Q: What does PBE give for D022 NbGa$_{3}$ (lattice fixed to that of NbAl$_{3}$)?
A: The computed bandgap is 0.00 eV.

Q: What does MACE-MPA-0 (machine-learned potential) give for CaC2-type lanthanum dicarbide (+1% axial strain in the [110] direction)?
A: The ΔE vs. the undeformed cell is 0.809 meV atom⁻¹ and the uniaxial stress σ (positive in tension) is 1.488 GPa.

Q: What does LDA give for rock-salt titanium mononitride?
A: The electronic density of states near the Fermi level (within about 0.4 eV) is 0.386 states/eV per atom.

Q: What does PBEsol give for RuPtAgGa (space group F$\bar{4}$3m)?
A: The bulk resistivity at room temperature is 21.9 micro-ohm cm.